## Ag at the Σ19 (116)[1-10] symmetric tilt grain boundary in bcc Mo, A = 0.61 nm² per solute
RPBE results
remark: only its sign in r2SCAN was checked against measurements
effect of solute on work of separation, per solute atom, Rice-Wang (positive = cohesion-enhancing, negative = embrittling), ground-state solute site on either fracture surface: -1.39 eV

## Σ5 (210)[001] symmetric tilt grain boundary in CsCl-type RuAl containing interstitial B, A = 1.19 nm² per solute
RPBE results
remark: not checked against measurements
ΔW_sep per solute atom (Rice-Wang), as-cleaved solute site, negative for embrittlement: -0.21 eV

## H at the coincidence interface of Cu(111) with O-terminated α-quartz SiO2(0001), one solute atom per 0.66 nm², matched at 4:1 surface cells, rotated by 0°, SiO2 strained by 2.8% and 2.8%
r2SCAN results
remark: this method missed its lab check; an idealized interface, with no sites tried inside the SiO2; the conductor would break within itself first; the bare oxygen-rich face may have a lower form
change in ideal work of separation per segregant atom, Rice-Wang thermodynamic model, segregant on the Cu fracture surface (negative if embrittling): -0.11 eV
change in work of separation per unit area (solute on the Cu fracture surface): -0.03 J/m^2

## F at the coincidence interface of Mo(110) with N-terminated WC-type TaN(0001), one solute atom per 1.05 nm², matched at 15:14 surface cells, rotated by 0.4°, TaN strained by 1.4% and -0.7%
PBEsol results
remark: the same calculation in r2SCAN missed its lab check; an idealized interface, with no sites tried inside the TaN; the fracture surfaces are metastable
change in ideal work of separation per segregant atom, Rice-Wang thermodynamic model, segregant on the Mo fracture surface (negative if embrittling): -3.99 eV